Calculated properties

Within r2SCAN+D4, orthorhombic La$_4$AsPTe$_2$ in Pmm2 (remark: doubtful: it includes the strain energy of another functional's geometry) is found to have an energy of mixing ΔE$_{mix}$ (reference states: La$_2$AsTe and La$_2$PTe, both in space group Pmmn) of 1.747 meV atom⁻¹.